Calculated properties

Compound	Symmetry	System	Theory	Remark	Result
Nb2Co2In	P4/mbm	+1.5% uniaxial strain along [100]	GAM	-	density of states within about 0.2 eV of the Fermi level 0.805 states/eV per atom; energy relative to the unstrained cell 1.872 meV/atom; uniaxial stress, positive in tension 2.838 GPa
TaMn2B4	#71	-	WC	-	density of states within about 0.2 eV of the Fermi level 0.351 states/eV per atom; spin polarisation near the Fermi level -14.21 %; largest spin moment on one atom 1.853 μB
Ti2Mo2AgCu5	P4mm	-	r2SCAN+rVV10	-	density of states within about 0.2 eV of the Fermi level 0.432 states/eV per atom; spin polarisation near the Fermi level 3.96 %; largest spin moment on one atom 0.333 μB
LaRhSi2	#63	-	vdW-DF2	-	density of states within about 0.2 eV of the Fermi level 0.553 states/eV per atom
In2Ga2BAs5	#160	(0001) biaxial strain, ε = -4.5%	WC	-	density of states within about 0.2 eV of the Fermi level 0.062 states/eV per atom
AuSbTe2	Cmmm	-	HSE06	-	density of states within about 0.2 eV of the Fermi level 0.323 states/eV per atom
PbTe	#221	under 1.5 GPa pressure	r2SCAN	-	density of states within about 0.2 eV of the Fermi level 0.558 states/eV per atom; mean Fermi velocity 6.011 10⁵ m/s
rock salt ScSe	#225	(111) biaxial strain, ε = -4.5%	HSE06	-	density of states within about 0.2 eV of the Fermi level 0.391 states/eV per atom; mean Fermi velocity 8.830 10⁵ m/s; energy relative to the unstrained cell 28.54 meV/atom; mean in-plane stress, positive in tension -5.007 GPa
1T-PtSe2	-	+0.5% [11-20] uniaxial strain	rev-vdW-DF2	-	density of states within about 0.2 eV of the Fermi level 0.281 states/eV per atom; mean Fermi velocity 4.262 10⁵ m/s; energy relative to the unstrained cell 0.190 meV/atom; uniaxial stress, positive in tension 0.606 GPa
MnP-type ZrTe	Pnma	+4.5% shear strain between [010] and [001]	PBEsol	-	density of states within about 0.2 eV of the Fermi level 0.415 states/eV per atom; energy relative to the unstrained cell 7.364 meV/atom; shear stress 2.184 GPa
PtPdSi	Amm2	-1.5% uniaxial strain along [100]	TPSS	-	density of states within about 0.2 eV of the Fermi level 0.207 states/eV per atom
Sr2Ni6Sn	#12	uniaxial ε_[100] = +1%, ε_⊥ = 0	r2SCAN+SOC	-	density of states within about 0.2 eV of the Fermi level 0.880 states/eV per atom
Ta4Nb3	#191	fixed Ta4V3 cell	PBEsol	-	density of states within about 0.2 eV of the Fermi level 0.764 states/eV per atom; shear modulus (Hill average) 86.35 GPa; Young's modulus (Hill average) 237.2 GPa; elastic constant C11 468.8 GPa; elastic constant C12 281.3 GPa; elastic constant C13 200.1 GPa
CaNiO2	#123	-	PBEsol+SOC	-	density of states within about 0.2 eV of the Fermi level 0.616 states/eV per atom; largest orbital moment on one atom, in size 0.058 μB
Eu2BiSb2	#71	-	PBEsol	-	density of states within about 0.2 eV of the Fermi level 1.982 states/eV per atom; spin polarisation near the Fermi level 82.69 %; largest spin moment on one atom 6.522 μB
Co6PtNi	#12	-	BEEF-vdW	-	density of states within about 0.2 eV of the Fermi level 1.039 states/eV per atom; spin polarisation near the Fermi level -72.37 %; largest spin moment on one atom 1.712 μB
YLuSn	#129	-	PBEsol	-	density of states within about 0.2 eV of the Fermi level 0.775 states/eV per atom
TaTi	#129	(100) biaxial strain, ε = +3%	r2SCAN	-	density of states within about 0.2 eV of the Fermi level 1.799 states/eV per atom; mean Fermi velocity 3.176 10⁵ m/s; energy relative to the unstrained cell 14.09 meV/atom; mean in-plane stress, positive in tension 4.088 GPa
Ba6AlBiSb	#174	-	LDA	-	density of states within about 0.2 eV of the Fermi level 1.009 states/eV per atom
CsMnF6	#166	-	PBEsol	doubtful: the average over energy may be far from the value at the Fermi level itself, and can even change the other way	density of states within about 0.2 eV of the Fermi level 0.943 states/eV per atom
W5Al2C3	#166	(11-20) biaxial strain, ε = -4.5%	r2SCAN	-	density of states within about 0.2 eV of the Fermi level 0.567 states/eV per atom; energy relative to the unstrained cell 70.09 meV/atom; mean in-plane stress, positive in tension -18.20 GPa
Co2AgCu2In	#156	-	PBEsol	-	density of states within about 0.2 eV of the Fermi level 1.103 states/eV per atom; spin polarisation near the Fermi level -63.48 %; largest spin moment on one atom 1.121 μB
HfCuGa2	#63	-	GAM	-	density of states within about 0.2 eV of the Fermi level 0.527 states/eV per atom
Y3CuAg2Al3	P-62m	-	SCAN	-	density of states within about 0.2 eV of the Fermi level 0.489 states/eV per atom